Calculated properties

We ran r2SCAN on α-NaFeO2-type SrHfN2 and found that its shear modulus is 123 GPa and its Young's modulus is 297 GPa.